DFT results

| Compound | Space group | Case | Functional | Remark | Result |
|---|---|---|---|---|---|
| B2 Dy1 Ir2(111) surface | Fddd, #70 | top layer Dy, then B | r2SCAN | - | surface energy 1.7 J/m^2 |
| LaAlGe | I41md | (001) surface, ending in half a plane of La over Al | r2SCAN | - | work function φ 3.0 eV |
| Ru1 S1 Se1(110) surface | P213, #198 | top layer S, then Ru2SeS, from the bulk band edges | r2SCAN | - | E_vac − E_VBM 5.5 eV |
| beta-Ga2O3 | C2/m | Ga vacancy | HSE06 | v_Ga can rearrange into a lower defect; shallow levels aren't counted | lowest stable charge state -3 e |
| La2 O4 Sr1 | Fd-3m, #227 | hydrogen at an interstitial site (H(i)) | r2SCAN with HSE06 band edges | - | (−/+) transition level above the valence band 3.54 eV; (−/+) transition level below the conduction band 1.61 eV |
| Ba1 Mg2 O7 Ti2(010) surface | Imm2, #44 | top layer BaO, then TiO2, from the bulk band edges | r2SCAN | - | E_vac − E_VBM 3.4 eV |
| Al2 Ge4 Sr3(100) surface | C2/m, #12 | top layer a half-occupied layer of Sr, then SrGe | r2SCAN | - | surface energy 0.7 J/m^2 |
| Hg(OH)F | P212121 | (100) surface, ending in half a plane of Hg over H, from the bulk band edges | HSE06 | - | E_vac − E_VBM 7.4 eV |